DFT-r2SCAN predicts that La4SbN2 in P21/m, #11 has a cell length a of 4.079 Å, a length of lattice vector b of 13.11 Å and a cell parameter along the c axis of 6.718 Å.
BLYP predicts that the (100) surface of ordered Hf0.5Ti0.5C in Pmmn, #59 (9.5 Å film) (remark: doubtful: it includes the strain energy of another functional's geometry) has a surface energy per unit area of 3.02 J m⁻².
r2SCAN+D4 predicts that a neutral Si-site vacancy (V_Si) (site 4 of 5) in Si5C7 in Pm, #6 (24-atom cell, Si-rich) has a defect formation enthalpy ΔHf of 3.11 eV.
DFT-r2SCAN gives La5CoIn in P4/mmm, #123 a V/N of 29.9 Å3/atom.